Computed values

Within PET-OMAD-S (machine-learned potential), Ga<sub>2</sub>NbSc (Pmm2, No. 25) is found to have an E<sub>f</sub> of -0.31 eV per atom.

SnTiBa<sub>2</sub>O<sub>6</sub> (Fm-3m, No. 225) (-1.2% biaxial strain parallel to (001)) was studied in DFT (PBEsol), where its strain energy equals 4.369 meV per atom and its avg. in-plane stress (+ = tension) equals -4.218 GPa.

Cd4SeTe3 (P3m1) was studied in PW91, where its conduction-band effective mass equals 0.05 m0.

Within PBE+D3(BJ), ordered VS<sub>1.5</sub>Se<sub>0.5</sub> (P-6m2, No. 187) (ordered, space group P-6m2, 15% unlike pairs) is found to have a density of states within about 0.4 eV of the Fermi energy of 0.529 states/eV per atom, a spin polarization near the Fermi level of -16.38 %, a highest spin magnetic moment among all atomic sites of 0.738 μB and a configurational energy (P3m1 ordering taken as zero) of 6.898 meV per atom.

As measured, Se (P3221) has a band gap of 1.74 eV (hexagonal, 300 K). trigonal Se (P3221) was studied in HSE06@PBE, where its calculated energy gap equals 0.98 eV.

GaIn<sub>3</sub>Se<sub>3</sub>S (P3m1, No. 156) was studied in GW (G₀W₀@PBE), where its calculated minimum direct energy gap equals 1.268 eV.

CsBa2PBr2 (P-6m2) was studied in SevenNet-l3i5 (machine-learned potential), where its bulk modulus B equals 21 GPa.

In3Ga2AlP6 (Cm) was studied in PET-OMAD-S (machine-learned potential), where its E<sub>f</sub> equals -0.31 eV per atom.

Within MACE-MPA-0 (machine-learned potential), KNa7B4O10 (P1) is found to have a V/N of 12.4 A^3/atom.

Within DFT (PBE), NiFeP (Pm, No. 6) is found to have a highest spin magnetic moment among all atomic sites of 2.003 μB.

Al<sub>8</sub>GaInP<sub>10</sub> (Cm, No. 8) was studied in DFT (PBE), where its V/N equals 21.4 A^3/atom.

ordered Mo<sub>0.75</sub>W<sub>0.25</sub>S<sub>2</sub> (Imm2, No. 44) was studied in PBE+D3(BJ), where its a equals 3.150 angstrom, its lattice parameter b equals 24.16 angstrom, its lattice parameter c equals 5.456 angstrom, its D<sub>calc</sub> equals 5.823 g/cm3, its average nearest-neighbor distance equals 2.400 angstrom and its distance from sulfur to the closest atom in its first coordination shell equals 2.399 angstrom.

Within MACE-MPA-0 (machine-learned potential), naquite (iron monosilicide) (-0.5% biaxial strain parallel to (111)) is found to have a strain energy of 0.680 meV per atom and an avg. in-plane stress (+ = tension) of -2.034 GPa.

Within HSE06@PBE, arsenic pentoxide (Fdd2, No. 43) (at the lattice parameters of P<sub>2</sub>O<sub>5</sub>) is found to have a calculated minimum direct energy gap of 3.878 eV.

CuAg<sub>2</sub>Ge (P3m1, No. 156) (at p = 5 GPa) was studied in vdW-DF2, where its V/N equals 17.4 A^3/atom.

Within DFT (PBEsol), AlGaO<sub>3</sub> (R3c, No. 161) (remark: doubtful: it includes the strain energy of another functional's geometry) is found to have a configurational energy (R32 ordering taken as zero) of -6.203 meV per atom.